Computed values

Within HSE06 on r2SCAN+rVV10 geometries, a free-standing (100) film of 6 cation layers cut from polar orthorhombic (Pca21) Hf0.5Zr0.5O2 (polar axis c, Hf and Zr in alternate planes, with 1 × (O replaced by NH) on each face per 26 Å² cell) (remark: not checked against measurements; sensitive to the arrangement of H; the k-mesh can miss a band edge) is found to have a bulk-referenced electron affinity (positive polarization face) of 1.84 eV and a bulk-referenced electron affinity (negative polarization face) of 2.06 eV. Within r2SCAN+rVV10, an isolated slab with 5 metal-atom layers built from bulk ferroelectric Pca21 ZrO₂ in the (111) orientation (polar c axis, coverage of 3 NH₃ per 46 Å² on each face) (remark: not checked against measurements; sensitive to the arrangement of H; the k-mesh can miss a band edge) is found to have a bulk-referenced electron affinity (positive polarization face) of -0.41 eV and a bulk-referenced electron affinity (negative polarization face) of 0.90 eV. Within one-shot HSE06 on r2SCAN+rVV10 orbitals and geometries, an isolated slab with 6 metal-atom layers built from bulk ferroelectric Pca21 HfO₂ in the (001) orientation (polar axis: c, biaxial strain: +3%, adsorbates per 28 Å² cell: 1 OH⁻ (positive face) + 1 H⁺ (negative face)) (remark: not checked against measurements; sensitive to the arrangement of H; the k-mesh can miss a band edge) is found to have a bulk-referenced electron affinity (positive polarization face) of 1.45 eV and a bulk-referenced electron affinity (negative polarization face) of 0.91 eV. Within r2SCAN+rVV10, a free-standing (100) film of 3 cation layers cut from body-centred tetragonal (P42/mnm) AlN (indexed with a = 5.3 Å, b = 5.3 Å, c = 3.1 Å, no adsorbates) (remark: not checked against measurements; the k-mesh can miss a band edge) is found to have an electron affinity E_vac − E_C (bulk E_C, avg. of both faces) of 1.60 eV. a free-standing (100) film of 6 cation layers cut from brookite (Pbca) TiO2 (indexed on a 9.2 × 5.4 × 5.1 Å cell, with 1 HF taken up on each face per 28 Å² cell) was studied in one-shot HSE06 on r2SCAN+rVV10 orbitals and geometries (remark: not checked against measurements; sensitive to the arrangement of H; one-shot gaps come out too wide in this compound; the k-mesh can miss a band edge), where its χ (mean of both faces) equals 4.64 eV and its calculated band gap (counting any surface states) equals 4.3 eV. Within one-shot HSE06 on r2SCAN+rVV10 orbitals and geometries, a free-standing (110) film of 8 cation layers cut from cubic (fluorite, Fm-3m) CeO2 (in-plane lattice relaxed, with areas as cut, bare) (remark: not checked against measurements; one-shot gaps come out too wide in this compound; the k-mesh can miss a band edge) is found to have a χ (mean of both faces) of 1.63 eV and a calculated band gap (counting any surface states) of 4.2 eV. Within r2SCAN+rVV10, the 8-cation-layer free-standing (001) slab of C2/m θ-Al₂O₃ (indexed with a = 11.8 Å, b = 2.9 Å, c = 5.6 Å, no adsorbates) (remark: not checked against measurements; the k-mesh can miss a band edge) is found to have an electron affinity E_vac − E_C (bulk E_C, avg. of both faces) of 4.60 eV. Within HSE06 on r2SCAN+rVV10 geometries, a free-standing (110) film of 10 cation layers cut from rock salt (Fm-3m) MgO (at -2% biaxial strain, bare) (remark: not checked against measurements; the k-mesh can miss a band edge) is found to have an electron affinity E_vac − E_C (bulk E_C, avg. of both faces) of -0.63 eV.